At the HSE level, the Hf-vacancy pair (Hf(Si)–V(O)) in α-quartz SiO2 (charge -1, spin 1/2, about C1 symmetry, nucleus: O with 2 Si at 1.61 to 1.62 Å, 3.5 Å from the atom with the most spin) (remark: a lower, rearranged state exists) shows an isotropic hyperfine interaction with the oxygen-17 nucleus of -17.1 MHz, an anisotropic ¹⁷O hyperfine coupling constant b (A∥ = a + 2b) of -1.05 MHz, a ¹⁷O NQCC of -5.38 MHz, an asymmetry parameter of the electric-field-gradient (EFG) tensor of 0.25, a net unpaired spin inside the atomic Voronoi polyhedron of 0.036 electrons and a s-projected spin magnetization within the atom's PAW sphere of 0.002 electrons.

At the DD-PBE0 on HSE06 geometries level, a substitutional Co impurity at the Hf site (Co(Hf)) in m-HfO2 (charge 0, spin 5/2, about C1 symmetry, nucleus: O with 1 Co at 2.13 Å and 2 Hf at 2.22 to 2.25 Å, 2.13 Å from the atom with the most spin) (remark: a lower, rearranged state exists) shows an isotropic hyperfine interaction with the oxygen-17 nucleus of -17.9 MHz, an anisotropic ¹⁷O hyperfine coupling constant b (A∥ = a + 2b) of -23.7 MHz, a ¹⁷O NQCC of -13.9 MHz and a net unpaired spin inside the atomic Voronoi polyhedron of 0.904 electrons.